At the HISS level, tin on the indium site with added fluorine near the interface of a-HfO$_{2}$ on a-In$_{2}$O$_{3}$ (in the amorphous In$_{2}$O$_{3}$, 6.6 Å away from interface 1) (remark: one site in one model; a metastable level in HSE06; the passivant doesn't stay bonded at the defect; includes a wider rearrangement of the stack; the same calculation in HSE06 missed its lab check) shows a transition level above valence band of amorphous In2O3 (+1/0) of 1.73 eV.